Within RPBE + transition-state theory with r2SCAN vibrations, the nickel monovacancy on the mixed nickel–silicon termination of MnP-type NiSi(010) (without surface reconstruction) (remark: the same calculation in r2SCAN missed its lab check on pure metals' adatoms; its lowest form is Si vacancy plus Ni vacancy plus Si on Ni's site plus Ni adatom; a lower path may exist; a lower form of the defect may exist; this ideal face wouldn't be stable in equilibrium) is found to have a log10 of the [100]-direction defect diffusion coefficient in cm²/s at 300 °C of -6.3, a log10 surface mass diffusivity δD [cm³/s], stoichiometric crystal, [100] direction, 100 °C of -18.4, a log10 surface mass diffusivity δD [cm³/s], stoichiometric crystal, [100] direction, 300 °C of -15.0 and a log10 surface mass diffusivity δD [cm³/s], stoichiometric crystal, [100] direction, 400 °C of -14.1.
gaseous BClI2⁺ (doublet, rearranged, cation of: chlorodiiodoborane) was studied in ωB97X-D3(BJ), where its distance between B and Cl equals 1.671 angstrom and its minimum internuclear distance r<sub>min</sub>(B–I) equals 2.115 angstrom.
Within r2SCAN+rVV10, wurtzite Al<sub>0.75</sub>Sc<sub>0.25</sub>N with oxygen substituted on 12.5% of anion sites and a compensating cation-vacancy concentration of 4.17% of cation sites (no applied stress, one SQS realization with cell contents Al<sub>34</sub>Sc<sub>12</sub>N<sub>42</sub>O<sub>6</sub>, uniformly poled (one domain)) (remark: this method missed its lab check) is found to have a d<sub>33</sub> of 13.2 pm/V, a d<sub>31</sub> of -4.8 pm/V, a d<sub>15</sub> of -2.4 pm/V and a clamped-film piezoelectric coefficient d33,f along c of 8.48 pm/V.
An N atom (in C12H34N4Zr; bonded to H, 2 C and Zr) of reacted Zr(NEtMe)4 (turned into C12H34N4Zr (with H2 from the slab, on O)) on α-cristobalite SiO2(101) with 4.9 single silanols per nm² (coverage 0.61 per nm²) was studied in r2SCAN ΔSCF on r2SCAN+rVV10 geometries (remark: its lab check passed, but had no case like this; other products may be lower), where its N 1s BE (vs. E<sub>vac</sub> of the adsorbate-free surface, one-point calibration to experiment) equals 405.67 eV.
the gas-phase formation of SiH<sub>2</sub>IOCH<sub>3</sub> and HI from SiH<sub>2</sub>I<sub>2</sub> and CH<sub>3</sub>OH by protonolysis was studied in CCSD(T)//ωB97X-D3(BJ), where its 298 K reaction enthalpy equals -29.1 kJ/mol.
The reaction O-H* + HfCl4 → O-HfCl3* + HCl (first ligand exchange) on OH-terminated amorphous InGaZnO<sub>4</sub> (6.9 OH/nm²) (1.16 nm² simulation cell) was studied in r2SCAN+rVV10 (remark: one patch of a glass that a learned potential made), where its transition-state interatomic distance of the H–Cl bond made in the reaction equals 1.47 angstrom, its transition-state interatomic distance of the Hf–O bond made in the reaction equals 1.96 angstrom, its d(O–H) at the TS (bond cleaved) equals 1.30 angstrom, its d(Hf–Cl) at the TS (bond cleaved) equals 3.47 angstrom and its lower bound on ν<sub>imag</sub> at the transition state equals 214 cm⁻¹.
Within r2SCAN+rVV10, a top Zn atom (originally bonded to 3 O) on bare wurtzite ZnO(10-10) (1.34 nm² cell) is found to have a Bader charge on Zn of 1.25 e and a shortest bond length between the Zn atom and the surface of 1.84 angstrom.
the gas-phase reaction BH2OCH(CH2N(CH3)2)(CH3) → CH3CHCHN(CH3)CH3 + BH2OH was studied in rev-vdW-DF2//PBE0-D3(BJ) (remark: not checked against measurements), where its ΔH_298K of reaction equals 77.6 kJ/mol.
an isolated pair of neutral P and Rh atoms (lowest electronic state found, spin-unrestricted) was studied in scalar-relativistic Hartree-Fock (remark: unlike r2SCAN's), where its net unpaired electron count at an internuclear distance of 1.4 Å equals 2, its net unpaired electron count at an internuclear distance of 1.5 Å equals 2, its net unpaired electron count at an internuclear distance of 1.6 Å equals 2, its net unpaired electron count at an internuclear distance of 1.8 Å equals 4 and its net unpaired electron count at an internuclear distance of 2 Å equals 4.
Within PBEsol + Boltzmann transport with a constant relaxation time, MoAl<sub>5</sub> (R-3c) (r²SCAN geometry) (remark: the same calculation in r2SCAN missed its lab check on Hall coefficients for a constant mean free path) is found to have a weak-field ordinary Hall coefficient at 295 K with the magnetic field along the a axis of -1.93 ×10⁻¹⁰ m³/C, an ordinary weak-field Hall coefficient at 295 K with the field along the c axis (negative for electron-like carriers) of -2.86 ×10⁻¹⁰ m³/C and an orientationally averaged weak-field ordinary Hall coefficient at 295 K of -2.24 ×10⁻¹⁰ m³/C.
Al(CH3)2Cp adsorbed on Al/Co-terminated CoAl(110) was studied in detailed balance with unit sticking on optB88-vdW//rev-vdW-DF2 (remark: the same calculation in rev-vdW-DF2 missed its lab check on binding energies; some starts fell apart, so it may be short-lived), where its log10 k<sub>des</sub> (s⁻¹) at 200 °C equals 3.6, its log10 k<sub>des</sub> (s⁻¹) at 300 °C equals 6.6 and its log10 k<sub>des</sub> (s⁻¹) at 400 °C equals 8.6.
Within rev-vdW-DF2, Pt-substitutional Fe in freestanding ML 1T-PtSe<sub>2</sub> (remark: not checked against measurements) is found to have a formation energy when neutral (from bcc Fe and fcc Pt) of 0.82 eV.